Simulation summary

[PBEsol] Y2BiO2 (space group I4/mmm, no. 139), +1.5% uniaxial strain along [100] (remark: doubtful): strain energy per atom = 0.775 meV/atom
[r2SCAN] Si (space group C2/m, no. 12), +4.5% biaxial strain in the (001) plane: strain energy per atom = 42.68 meV/atom, avg. in-plane stress (+ = tension) = 6.900 GPa
[SevenNet-0 (machine-learned potential)] Al, +2.25% shear strain between [001] and [110]: strain energy per atom = 0.625 meV/atom, shearing stress = 0.538 GPa
[SOGGA] InGa4AlSb6 (space group P3m1, no. 156), -3% uniaxial strain along [11-20]: strain energy per atom = 6.151 meV/atom, uniaxial normal stress (compression negative) = -2.313 GPa